DFT results

Calculations on p-type conduction in ordered Hf0.5Zr0.5S3 (Pm) with HSE06+SOC yield a Seebeck coefficient at 900 K (doping 1e+18 per cm³) of 748 μV/K, a Seebeck coefficient at 900 K (doping 1e+19 per cm³) of 550 μV/K, a Seebeck coefficient at 900 K (doping 1e+20 per cm³) of 353 μV/K and a Seebeck coefficient at 900 K (doping 1e+21 per cm³) of 168 μV/K.
Calculations on Nb4Co2C (Fd-3m) with r2SCAN yield a vibrational free energy (50 K) of 45 meV/atom, a vibrational free energy (100 K) of 42 meV/atom, a vibrational free energy (200 K) of 29 meV/atom, a vibrational free energy (298 K) of 5 meV/atom, a vibrational free energy (600 K) of -107 meV/atom and a vibrational free energy (1000 K) of -314 meV/atom.
Calculations on p-type conduction in scheelite-type LiBiF4 with r2SCAN+SOC yield a highest power factor over relaxation time (300 K) of 9.8 ×10¹⁰ W/(m K² s), a highest power factor over relaxation time (600 K) of 20 ×10¹⁰ W/(m K² s) and a highest power factor over relaxation time (900 K) of 24 ×10¹⁰ W/(m K² s).
Calculations on CsYbS2 (P63/mmc) (at 600 K) with r2SCAN+rVV10 yield a median free path (heat carriers) of 13 nm, a median speed (heat carriers) of 1.7 km/s and a median lifetime (heat carriers) of 7.9 ps.